Crystal	Case	Method	Remark	¹⁷O C_Q [MHz]	Asymmetry parameter η of the electric field gradient tensor
non-crystalline InGaZnO$_{4}$	O atom (bonded to 2 In, 1 Ga and 1 Zn; 2.33 Å from the defect) at an O vacancy (charge 0; the missing O was bonded to 2 In, 1 Ga and 1 Zn; nearest metals In at 2.0 Å, In at 2.1 Å, Ga at 2.4 Å, Zn at 2.4 Å and In at 3.2 Å)	r²SCAN	such values missed their lab check; a learned potential made the glass	-2.27	0.65